* ecandrewsite (zinc metatitanate), under uniaxial strain of -1% in the [0001] direction: r2SCAN strain energy 0.858 meV atom⁻¹, uniaxial stress (tension positive) -2.147 GPa
* In4GaAsSb4 (space group Imm2), -1.6% biaxial strain in the (001) plane: PBEsol (remark: doubtful) strain energy 3.484 meV atom⁻¹
* BaBi$_4$O$_{12}$Sr (space group C2/m, #12), biaxial ε$_∥$ = +1.6%, (001) plane: r2SCAN strain energy 2.198 meV atom⁻¹, average in-plane stress (tensile positive) 1.458 GPa
* CuInSe$_3$SnTe (space group P1, #1), under uniaxial strain of +1.2% in the [010] direction: PBEsol strain energy 0.290 meV atom⁻¹, uniaxial stress (tension positive) 0.330 GPa
* Ge$_2$Ni$_2$PdRh (space group P4mm, #99), under uniaxial strain of +0.75% in the [100] direction: MACE-MPA-0 (machine-learned potential) strain energy 0.143 meV atom⁻¹, uniaxial stress (tension positive) 0.456 GPa
* ordered Ga$_{0.375}$Al$_{0.625}$As (space group Cm, #8), under uniaxial strain of +1.5% in the [001] direction: GFN1-xTB (tight binding) strain energy 1.232 meV atom⁻¹, uniaxial stress (tension positive) 1.169 GPa
* Fe3Cu4 (space group R3), +4.5% biaxial strain in the (10-10) plane: PET-OMat-S (machine-learned potential) strain energy 31.61 meV atom⁻¹, average in-plane stress (tensile positive) 9.054 GPa
* Ga$_2$InSe$_2$Te (space group P3m1, #156), +2% (0001) biaxial strain, out-of-plane dimension fixed: r2SCAN+D3(BJ) strain energy 6.692 meV atom⁻¹, average in-plane stress (tensile positive) 1.919 GPa
* calcium metavanadate (CaV$_2$O$_6$) (space group C2/m, #12), under uniaxial strain of -1.5% in the [010] direction, other dimensions fixed: PBEsol strain energy 2.018 meV atom⁻¹, uniaxial stress (tension positive) -2.656 GPa
* In2PAs (space group Pm), +2.4% biaxial strain in the (001) plane: GFN1-xTB (tight binding) strain energy 9.215 meV atom⁻¹, average in-plane stress (tensile positive) 2.269 GPa
* In3Ga4P3Sb4 (space group R3m), +2.25% uniaxial strain along [0001]: PET-MAD-S 1.6 (machine-learned potential) strain energy 4.189 meV atom⁻¹, uniaxial stress (tension positive) 2.151 GPa
* Ti2Fe2Rh2GaAl (space group P-4m2), +4.5% shear strain between [100] and [001]: r2SCAN strain energy 10.88 meV atom⁻¹, τ 5.920 GPa
* indium fluoride (InF$_3$) (space group R$\bar{3}$c, #167), -3% (0001) biaxial strain, out-of-plane dimension fixed: MACE-MPA-0+D3(BJ) (machine-learned potential) strain energy 3.491 meV atom⁻¹, average in-plane stress (tensile positive) -1.349 GPa
* MgAg2SiTe4 (space group #121), uniaxial strain ε = -0.5% along [110]: PET-OMAD-S (machine-learned potential) strain energy 0.132 meV atom⁻¹, uniaxial stress (tension positive) -0.217 GPa
* triclinic copper tungstate (space group P$\bar{1}$, #2), under uniaxial strain of +1% in the [001] direction: PET-OMAD-S (machine-learned potential) strain energy 0.270 meV atom⁻¹, uniaxial stress (tension positive) 0.746 GPa
* Hg2Ge2PAs3 (space group C2), +0.5% biaxial strain in the (001) plane: PBEsol strain energy 0.406 meV atom⁻¹, average in-plane stress (tensile positive) 0.603 GPa
* fergusonite lutetium niobate, under uniaxial strain of +1% in the [010] direction: MACE-MPA-0+D3(BJ) (machine-learned potential) strain energy 0.720 meV atom⁻¹, uniaxial stress (tension positive) 1.907 GPa
* CaCs$_2$Mn$_2$Te$_4$ (space group C2/m, #12), biaxial ε$_∥$ = +0.8%, (010) plane: PET-OMat-S (machine-learned potential) strain energy 0.553 meV atom⁻¹, average in-plane stress (tensile positive) 0.282 GPa
* As$_6$GaIn$_6$Sb (space group R3m, #160), biaxial ε$_∥$ = +1.2%, (0001) plane: PBEsol strain energy 2.696 meV atom⁻¹, average in-plane stress (tensile positive) 1.273 GPa
* PPd$_3$Pt (space group C2/m, #12), biaxial ε$_∥$ = +1%, (001) plane: PET-MAD-S 1.6 (machine-learned potential) strain energy 2.617 meV atom⁻¹, average in-plane stress (tensile positive) 2.747 GPa
* W2TiS5Te (space group Cm), +1% biaxial strain in the (001) plane: PET-OMat-S+D3(BJ) (machine-learned potential) strain energy 1.246 meV atom⁻¹, average in-plane stress (tensile positive) 1.029 GPa
* C$_8$H$_8$OS$_2$ (space group P$\bar{1}$, #2), biaxial ε$_∥$ = +0.5%, (001) plane: rVV10 strain energy -0.040 meV atom⁻¹, average in-plane stress (tensile positive) 0.155 GPa
* NaCa2Ga4 (space group Immm), -1.5% biaxial strain in the (100) plane: r2SCAN (remark: doubtful) strain energy 2.374 meV atom⁻¹
* C$_8$Si$_5$Ti$_3$ (space group P3m1, #156), biaxial ε$_∥$ = -1%, (11$\bar{2}$0) plane: PBEsol strain energy 3.176 meV atom⁻¹, average in-plane stress (tensile positive) -4.101 GPa
* CoIrW$_2$ (space group Pmma, #51), -2.25% (010) biaxial strain, out-of-plane dimension fixed: PET-MAD-S 1.6 (machine-learned potential) strain energy 32.73 meV atom⁻¹, average in-plane stress (tensile positive) -17.61 GPa
* trifluoroiodomethane (CIF$_3$) (space group Cmc2$_1$, #36), biaxial ε$_∥$ = -1.5%, (010) plane: PBEsol+D3 strain energy 0.552 meV atom⁻¹, average in-plane stress (tensile positive) -0.360 GPa
* alpha-germanium monosulfide, applied [100]–[010] shear of +3.6%: vdW-DF2 strain energy 0.620 meV atom⁻¹, τ 0.225 GPa
* Nb4Co3Ni3Cu2 (space group Pm), +1.6% biaxial strain in the (001) plane, other dimensions held: HSE06 strain energy 9.241 meV atom⁻¹, average in-plane stress (tensile positive) 7.018 GPa
* Gd3S2F4 (space group I4/mmm), -1.5% uniaxial strain along [001]: PET-OMat-S (machine-learned potential) strain energy 1.134 meV atom⁻¹, uniaxial stress (tension positive) -1.349 GPa
* As$_2$CV$_2$ (space group R$\bar{3}$m, #166), biaxial ε$_∥$ = -1.5%, (0001) plane: r2SCAN+D3(BJ) strain energy 6.333 meV atom⁻¹, average in-plane stress (tensile positive) -4.644 GPa
* AlIn$_6$P$_5$Sb$_2$ (space group R3m, #160), +2.4% (0001) biaxial strain, out-of-plane dimension fixed: PBEsol strain energy 12.73 meV atom⁻¹, average in-plane stress (tensile positive) 3.002 GPa
* scandium(III) selenide (Sc$_2$Se$_3$) (space group Fddd, #70), biaxial ε$_∥$ = -2%, (001) plane: r2SCAN strain energy 7.370 meV atom⁻¹, average in-plane stress (tensile positive) -2.415 GPa